First-principles data

[r2SCAN] K2PbCd2Te4 (space group C2/m): mh* (harmonic average over directions) = 0.595 m₀
[r2SCAN] potassium indium chloride KInCl3 (space group R-3): mh* (harmonic average over directions) = 1.601 m₀, Voigt–Reuss–Hill shear modulus = 5.31 GPa, aggregate Young's modulus Y (VRH) = 14.54 GPa, c11 = 32.69 GPa, c12 = 19.25 GPa
[PBEsol] Y2GeO5 (space group C2/c) (remark: doubtful): mh* (harmonic average over directions) = 2.009 m₀
[r2SCAN+SOC] Ca2AsI (space group P3m1) (remark: doubtful): mh* (harmonic average over directions) = 1.057 m₀